A sheet of ordered InSe₀.₅S₀.₅ [No. 160] (2-layer) was studied in PBE+D3(BJ) (remark: doubtful), where its ionization potential (IP) equals 6.05 eV.
Within rev-vdW-DF2, a sheet of AuI₄Tl [No. 14] (2-layer) is found to have an ionization potential (IP) of 5.99 eV.